DFT results

formula & system & theory & remark & result \\
\hline
breaking of the B–F bond in aqueous [BF3-F]⁻ by the OH⁻ ion & microsolvated by 3 additional H2O, c(etchant) = 1 mol/L, direct path without an adduct & LC-ωPBE-D3(BJ)/SMD//B3LYP-D4 & this method missed its lab check; the change with temperature is unreliable; continuum solvation is poor at so high a charge & log10 of the Eyring rate constant per bond (s⁻¹) at 80 °C and 1 M etchant -18.8 \\
the aqueous cleavage of the Si-Si bond of Si(OH)F2-SiH3 (a cluster model of silicon) by F⁻ & 3 further explicit waters, etchant at 1 mol/L, associative path & PBE0-D3(BJ)/SMD//B3LYP-D4 & this method missed its lab check; the change with temperature is unreliable & log10 of the Eyring rate constant per bond (s⁻¹) at 80 °C and 1 M etchant 1.5 \\
the aqueous cleavage of the Ge-Sn bond of Ge(OH)3-SnH3 (a cluster model of GeSn) by HF & 3 further explicit waters, etchant at 1 mol/L, associative path & ωB97M-V/C-PCM//B3LYP-D4 & this method missed its lab check; the change with temperature is unreliable & log10 of the Eyring rate constant per bond (s⁻¹) at 80 °C and 1 M etchant -8.3 \\
aqueous cleavage of the Si-H bond of Si(BH3⁻)(SiH3)(OH)-H (a cluster model of silicon with boron) by OH⁻ & explicit solvation by 3 further H2O, 1 mol dm⁻³ etchant, by an associative mechanism & r²SCAN-D4/SMD//B3LYP-D4 & this method missed its lab check; the change with temperature is unreliable; continuum solvation is poor at so high a charge & log10 of the Eyring rate constant per bond (s⁻¹) at 80 °C and 1 M etchant 0.7 \\
acid hydrolysis of the Si–F bond in SiH3-F by aqueous H3O⁺ & explicit solvation by 3 further H2O, 1 mol dm⁻³ etchant, by an associative mechanism & ωB97M-V/C-PCM//B3LYP-D4 & this method missed its lab check; the change with temperature is unreliable; probably too high, as the hydronium must stay beside the bond & log10 of the Eyring rate constant per bond (s⁻¹) at 80 °C and 1 M etchant 0.7; log10 of the Eyring rate constant per bond (s⁻¹) at 160 °C and 1 M etchant 1.6 \\
aqueous-phase scission of the silicon–oxygen bond in Si(OH)2F-OSi(OH)3 (a molecular model for SiO2) by NH3 & explicit solvation by 3 further H2O, 1 mol dm⁻³ etchant, by an associative mechanism & ωB97M-V/C-PCM//B3LYP-D4 & this method missed its lab check; the change with temperature is unreliable & log10 of the Eyring rate constant per bond (s⁻¹) at 80 °C and 1 M etchant -2.7 \\
silicon oxidation by aqueous Cl2 in the cluster approximation (Si-Si bond of Si(OH)3-SiH3) & etchant conc. 1 M, single-step oxidation, 3 added explicit H₂O & ωB97M-V/C-PCM//B3LYP-D4 & this method missed its lab check; the change with temperature is unreliable & log10 of the Eyring rate constant per bond (s⁻¹) at 80 °C and 1 M etchant -1.4 \\
the aqueous cleavage of the Si-O bond of Si(OH)3-OZr(OH)3 (a cluster model of a silicate of Zr) by F⁻ & 3 further explicit waters, etchant at 1 mol/L, associative path & r²SCAN-D4/SMD//B3LYP-D4 & this method missed its lab check; the change with temperature is unreliable; the metal has fewer neighbors than in many solids, so may react far more easily than its film; the metal may hold too few waters; forms with a further bridge, which can be much lower, were left out & log10 of the Eyring rate constant per bond (s⁻¹) at 80 °C and 1 M etchant 2.0 \\